Computed values

GGA-PBE run on antiperovskite BInSc3 (#221) finished: shear modulus = 55 GPa, Young's modulus = 134 GPa
r²SCAN run on LiScSiO4 (C2/m) finished: shear modulus = 29 GPa, Young's modulus = 76 GPa
GGA-PBE run on HfOS (#129) finished: shear modulus = 90 GPa, Young's modulus = 231 GPa
r²SCAN run on tetragonal perovskite O3PbV finished: shear modulus = 44.6 GPa, Young's modulus = 109 GPa
r²SCAN run on B4Co4ThY (#123) finished: shear modulus = 113.9 GPa, Young's modulus = 278 GPa
GGA-PBE run on MnMo (#221) finished: shear modulus = 68 GPa, Young's modulus = 185 GPa
r2SCAN+rVV10 run on AuLaPt (#44) finished: shear modulus = 16.5 GPa, Young's modulus = 46.8 GPa
r²SCAN run on brannerite-type MgO6V2 finished: shear modulus = 39 GPa, Young's modulus = 96 GPa
r²SCAN run on GeLaMn2Si (#107) finished: shear modulus = 61.6 GPa, Young's modulus = 148 GPa
r²SCAN run on CuSbYb (#194), NSP calculation finished: shear modulus = 38 GPa, Young's modulus = 95 GPa
r²SCAN run on BiCl3 (P63/m) finished: shear modulus = 8 GPa, Young's modulus = 21 GPa
r²SCAN run on MgO3V (#63) finished: shear modulus = 36.7 GPa, Young's modulus = 100 GPa
r²SCAN run on monoclinic O4WZn finished: shear modulus = 55 GPa, Young's modulus = 149 GPa
r²SCAN run on CrTiSbO6 (P42nm) finished: shear modulus = 114 GPa, Young's modulus = 292 GPa
GGA-PBE run on δ′-Al3Li finished: shear modulus = 43 GPa, Young's modulus = 106 GPa
r²SCAN run on BiPd (#63) finished: shear modulus = 23 GPa, Young's modulus = 65 GPa